{"formula": "Cu₃MgAs₄O₁₄", "sg": "P1, No. 1", "case": "element: Cu", "xc": "harmonic phonons (r2SCAN+U, with PBEsol+U's Born charges)", "RMS displacement of Cu along one axis at 0 K (r2SCAN+U) [Å]": 0.0441, "RMS displacement of Cu along one axis at 298 K (r2SCAN+U) [Å]": 0.096}